{"formula": "baddeleyite-type HfO2", "case": "W–Y complex (W(Hf)–Y(Hf)), charge 0, spin 1/2, about C1 symmetry, nucleus: W with 7 O at 1.92 to 2.22 Å, part of the defect and with the most spin", "xc": "DD-PBE0 on HSE06 geometries", "remark": "transition-metal guests' couplings missed their lab check; the orbital term is left out, and may be large; the isotropic part lacks core polarization", "axial ¹⁸³W hyperfine coupling b (A∥ = a + 2b) [MHz]": 37.2}
{"formula": "ordered Hf0.5Zr0.5O2", "sg": "No. 7", "case": "C–W complex (C(O)–W(Hf)), polar orthorhombic phase, Hf and Zr in alternate (001) planes, charge +1, spin 1/2, on the O site with 2 Hf and 1 Zr at a mean 2.11 Å, about C1 symmetry, nucleus: W with 1 C at 1.85 Å and 6 O at 1.99 to 2.28 Å, part of the defect, 1.85 Å from the atom with the most spin", "xc": "DD-PBE0 on HSE06 geometries", "remark": "transition-metal guests' couplings missed their lab check; this charge is never the stable one; the orbital term is left out, and may be large; the isotropic part lacks core polarization", "axial ¹⁸³W hyperfine coupling b (A∥ = a + 2b) [MHz]": -9.16}